When a free-standing (010) slab of polar orthorhombic (Pca21) HfO₂ with 6 cation layers (c-axis polarization, substitution of 2 F for one O on both sides of the slab (2 per side, cell area 26 Å²)) is calculated with HSE06 on r²SCAN+rVV10 geometries (remark: not checked against measurements), the specific surface energy (mean of both faces, relative to the crystal and free HF and H2O at 0 K) is -1.0 J/m^2, the total energy referenced to the monoclinic (P21/c) bulk crystal and isolated HF and H₂O at T = 0 K is -210.8 meV per cation, the E(parent bulk) − E(monoclinic P21/c bulk) is 72.4 meV per cation, the substitution energy per O replaced with 2 F, relative to the clean slab, with HF as reactant and H₂O as by-product (negative if exothermic) is -2.433 eV, the magnitude of the vacuum-level offset between the two faces is 0.00 eV and the change in ionization potential relative to the bare film (from the bulk VBM, averaged over both surfaces) is -0.14 eV.